Computed values

[r2SCAN+rVV10] C8H12MnN10O2 (Cc): electrons per atom (filled shells, Mn 3d) = 5.2, band centre from the valence band top (filled shells, Mn 3d) = -1.88 eV, electrons per atom (filled shells, C 2p) = 2.4, band centre from the valence band top (filled shells, C 2p) = -5.91 eV, electrons per atom (filled shells, O 2p) = 4.7, band centre from the valence band top (filled shells, O 2p) = -4.92 eV
[r²SCAN] CaSc(BO3)2 (R-3): electrons per atom (filled shells, Sc 3d) = 1.1, band centre from the Fermi level (filled shells, Sc 3d) = -3.03 eV, electrons per atom (filled shells, B 2p) = 1.0, band centre from the Fermi level (filled shells, B 2p) = -4.17 eV, electrons per atom (filled shells, O 2p) = 4.9, band centre from the Fermi level (filled shells, O 2p) = -2.55 eV
[r²SCAN] Nb2FePt9 (P4/mmm): electrons per atom (filled shells, Nb 4d) = 4.0, band centre from the Fermi level (filled shells, Nb 4d) = -4.22 eV, electrons per atom (filled shells, Fe 3d) = 6.4, band centre from the Fermi level (filled shells, Fe 3d) = -3.76 eV, electrons per atom (filled shells, Pt 5d) = 8.9, band centre from the Fermi level (filled shells, Pt 5d) = -4.09 eV
[r²SCAN] CeAu2In4 (Pnma): electrons per atom (filled shells, Ce 5d) = 2.2, band centre from the Fermi level (filled shells, Ce 5d) = -2.62 eV, electrons per atom (filled shells, Ce 4f) = 1.2, band centre from the Fermi level (filled shells, Ce 4f) = -0.59 eV, electrons per atom (filled shells, Au 5d) = 9.5, band centre from the Fermi level (filled shells, Au 5d) = -5.28 eV
[r2SCAN+rVV10] Tb7PtI12 (R-3): electrons per atom (filled shells, Tb 5d) = 2.1, electrons per atom (filled shells, Pt 5d) = 8.6, band centre from the valence band top (filled shells, Pt 5d) = -4.19 eV, electrons per atom (filled shells, I 5p) = 5.3, band centre from the valence band top (filled shells, I 5p) = -4.50 eV
[r2SCAN+U+rVV10] RbNaMnI4 (P2_1/m): electrons per atom (filled shells, Rb 4p) = 6.0, band centre from the valence band top (filled shells, Rb 4p) = -10.26 eV, electrons per atom (filled shells, Mn 3d) = 5.3, band centre from the valence band top (filled shells, Mn 3d) = -3.60 eV, electrons per atom (filled shells, I 5p) = 5.6, band centre from the valence band top (filled shells, I 5p) = -1.43 eV
[r²SCAN] YZnAsO (P4/nmm): electrons per atom (filled shells, Y 4d) = 1.4, band centre from the valence band top (filled shells, Y 4d) = -4.55 eV, electrons per atom (filled shells, Zn 3d) = 10, band centre from the valence band top (filled shells, Zn 3d) = -7.53 eV, electrons per atom (filled shells, As 4s) = 1.7, band centre from the valence band top (filled shells, As 4s) = -10.87 eV
[r²SCAN] Sr2MnPt3Ge4 (P-4m2): electrons per atom (filled shells, Ge 4p) = 3.1, band centre from the Fermi level (filled shells, Ge 4p) = -3.30 eV
[r2SCAN+U] Ba4Mn3O10 (Cmce): electrons per atom (filled shells, Ba 5p) = 5.9, band centre from the valence band top (filled shells, Ba 5p) = -10.57 eV, electrons per atom (filled shells, Mn 3d) = 4.8, band centre from the valence band top (filled shells, Mn 3d) = -3.58 eV, electrons per atom (filled shells, O 2p) = 5.1, band centre from the valence band top (filled shells, O 2p) = -2.05 eV
[r²SCAN] YSb3O9 (Cmcm): electrons per atom (filled shells, O 2p) = 5.0, band centre from the valence band top (filled shells, O 2p) = -2.52 eV
[r2SCAN+U] CuNi2Ge4O12 (P-1): electrons per atom (filled shells, Cu 3d) = 9.2, band centre from the valence band top (filled shells, Cu 3d) = -3.44 eV, electrons per atom (filled shells, Ni 3d) = 8.1, band centre from the valence band top (filled shells, Ni 3d) = -2.82 eV, electrons per atom (filled shells, Ge 4s) = 0.5, band centre from the valence band top (filled shells, Ge 4s) = -8.06 eV
[r2SCAN+rVV10] Ca3BiP (Pnma): electrons per atom (filled shells, Bi 6s) = 1.8, band centre from the valence band top (filled shells, Bi 6s) = -9.73 eV, electrons per atom (filled shells, Bi 6p) = 4.9, band centre from the valence band top (filled shells, Bi 6p) = -1.08 eV, electrons per atom (filled shells, P 3p) = 5.0, band centre from the valence band top (filled shells, P 3p) = -1.54 eV
[r2SCAN+U] CaMnAmTiO6 (Pc): electrons per atom (filled shells, Ti 3d) = 1.9, band centre from the valence band top (filled shells, Ti 3d) = -4.94 eV, electrons per atom (filled shells, O 2p) = 5.0, band centre from the valence band top (filled shells, O 2p) = -4.08 eV
[r2SCAN+U+rVV10] Rb2CrBr4Cl2 (Cmme): electrons per atom (filled shells, Cl 3p) = 5.6, band centre from the valence band top (filled shells, Cl 3p) = -1.72 eV
[r²SCAN] La5Au (Cm): electrons per atom (filled shells, La 5d) = 2.3, band centre from the Fermi level (filled shells, La 5d) = -0.95 eV, electrons per atom (filled shells, La 4f) = 0.1, band centre from the Fermi level (filled shells, La 4f) = -0.78 eV, electrons per atom (filled shells, Au 5d) = 9.5, band centre from the Fermi level (filled shells, Au 5d) = -4.84 eV
[r²SCAN] IrIn5 (I4/mcm): electrons per atom (filled shells, Ir 5d) = 8.1, band centre from the Fermi level (filled shells, Ir 5d) = -2.58 eV, electrons per atom (filled shells, In 5s) = 1.1, band centre from the Fermi level (filled shells, In 5s) = -5.48 eV, electrons per atom (filled shells, In 5p) = 1.9, band centre from the Fermi level (filled shells, In 5p) = -3.59 eV
[r²SCAN] Ba2Au4AlGe3 (P-4m2): electrons per atom (filled shells, Ge 4s) = 1.7, band centre from the Fermi level (filled shells, Ge 4s) = -8.37 eV, electrons per atom (filled shells, Ge 4p) = 3.2, band centre from the Fermi level (filled shells, Ge 4p) = -2.96 eV
[r2SCAN+rVV10] Ba3Pt2As4 (C2/m): electrons per atom (filled shells, Ba 5p) = 6.0, band centre from the Fermi level (filled shells, Ba 5p) = -13.44 eV, electrons per atom (filled shells, Pt 5d) = 9.2, band centre from the Fermi level (filled shells, Pt 5d) = -3.16 eV, electrons per atom (filled shells, As 4s) = 1.7, band centre from the Fermi level (filled shells, As 4s) = -11.07 eV
[r2SCAN+rVV10] ClF3 (Pnma): electrons per atom (filled shells, Cl 3p) = 3.4, band centre from the valence band top (filled shells, Cl 3p) = -4.68 eV, electrons per atom (filled shells, F 2p) = 5.3, band centre from the valence band top (filled shells, F 2p) = -3.45 eV
[r2SCAN+rVV10] BaPtTe (P-6m2): electrons per atom (filled shells, Te 5p) = 4.8, band centre from the Fermi level (filled shells, Te 5p) = -4.24 eV
[r²SCAN] Y3Pt2Au (P4/mmm): electrons per atom (filled shells, Y 4d) = 2.1, band centre from the Fermi level (filled shells, Y 4d) = -2.92 eV, electrons per atom (filled shells, Pt 5d) = 9.0, band centre from the Fermi level (filled shells, Pt 5d) = -3.50 eV, electrons per atom (filled shells, Au 5d) = 9.6, band centre from the Fermi level (filled shells, Au 5d) = -5.15 eV
[r²SCAN] Ir4Ga8B (I4_1/acd): electrons per atom (filled shells, Ir 5d) = 8.0, band centre from the Fermi level (filled shells, Ir 5d) = -3.22 eV, electrons per atom (filled shells, Ga 4s) = 1.0, band centre from the Fermi level (filled shells, Ga 4s) = -7.20 eV, electrons per atom (filled shells, Ga 4p) = 2.1, band centre from the Fermi level (filled shells, Ga 4p) = -4.23 eV
[r²SCAN] NpAu2Si2 (I4/mmm): electrons per atom (filled shells, Np 6d) = 2.5, band centre from the Fermi level (filled shells, Np 6d) = -3.40 eV, electrons per atom (filled shells, Np 5f) = 4.2, band centre from the Fermi level (filled shells, Np 5f) = -1.02 eV, electrons per atom (filled shells, Au 5d) = 9.6, band centre from the Fermi level (filled shells, Au 5d) = -5.70 eV
[r²SCAN] Ta3SiN (Cmcm): electrons per atom (filled shells, Ta 5d) = 3.9, band centre from the Fermi level (filled shells, Ta 5d) = -3.44 eV, electrons per atom (filled shells, Si 3p) = 2.9, band centre from the Fermi level (filled shells, Si 3p) = -4.47 eV, electrons per atom (filled shells, N 2p) = 4.1, band centre from the Fermi level (filled shells, N 2p) = -6.61 eV
[r²SCAN] VW2Ru9 (P4/mmm): electrons per atom (filled shells, V 3d) = 3.8, band centre from the Fermi level (filled shells, V 3d) = -2.01 eV, electrons per atom (filled shells, W 5d) = 4.7, band centre from the Fermi level (filled shells, W 5d) = -3.22 eV, electrons per atom (filled shells, Ru 4d) = 7.2, band centre from the Fermi level (filled shells, Ru 4d) = -2.90 eV
[r²SCAN] Sc2RhZn (Pmma): electrons per atom (filled shells, Sc 3d) = 2.0, band centre from the Fermi level (filled shells, Sc 3d) = -2.10 eV, electrons per atom (filled shells, Rh 4d) = 8.4, band centre from the Fermi level (filled shells, Rh 4d) = -2.87 eV, electrons per atom (filled shells, Zn 3d) = 9.9, band centre from the Fermi level (filled shells, Zn 3d) = -7.33 eV
[r²SCAN] V14MoAl (Cmmm): electrons per atom (filled shells, V 3d) = 4.0, band centre from the Fermi level (filled shells, V 3d) = -1.48 eV, electrons per atom (filled shells, Mo 4d) = 5.5, band centre from the Fermi level (filled shells, Mo 4d) = -2.27 eV, electrons per atom (filled shells, Al 3p) = 2.7, band centre from the Fermi level (filled shells, Al 3p) = -2.79 eV
[r²SCAN] Ba7Ga4Ge9 (Fmm2): electrons per atom (filled shells, Ge 4s) = 1.5, band centre from the Fermi level (filled shells, Ge 4s) = -8.26 eV, electrons per atom (filled shells, Ge 4p) = 3.3, band centre from the Fermi level (filled shells, Ge 4p) = -2.47 eV
[r²SCAN] ScZr9Al2 (P4/mmm): electrons per atom (filled shells, Sc 3d) = 1.7, band centre from the Fermi level (filled shells, Sc 3d) = -1.20 eV, electrons per atom (filled shells, Zr 4d) = 3.1, band centre from the Fermi level (filled shells, Zr 4d) = -1.41 eV, electrons per atom (filled shells, Al 3p) = 2.4, band centre from the Fermi level (filled shells, Al 3p) = -2.23 eV
[r2SCAN+rVV10] Ca3Y3MnSe8 (R-3m): electrons per atom (filled shells, Y 4d) = 1.9, electrons per atom (filled shells, Mn 3d) = 5.3, band centre from the Fermi level (filled shells, Mn 3d) = -4.05 eV, electrons per atom (filled shells, Se 4p) = 5.0, band centre from the Fermi level (filled shells, Se 4p) = -4.08 eV
[r2SCAN+rVV10] C10H11NO2S (P-1): electrons per atom (filled shells, C 2p) = 2.7, band centre from the valence band top (filled shells, C 2p) = -4.61 eV, electrons per atom (filled shells, H 1s) = 0.7, band centre from the valence band top (filled shells, H 1s) = -5.05 eV, electrons per atom (filled shells, O 2p) = 4.6, band centre from the valence band top (filled shells, O 2p) = -3.30 eV
[r²SCAN] Ag2Au5Ga (Pbam): electrons per atom (filled shells, Ag 4d) = 9.9, band centre from the Fermi level (filled shells, Ag 4d) = -4.67 eV, electrons per atom (filled shells, Au 5d) = 9.7, band centre from the Fermi level (filled shells, Au 5d) = -4.54 eV, electrons per atom (filled shells, Ga 4s) = 1.4, band centre from the Fermi level (filled shells, Ga 4s) = -6.82 eV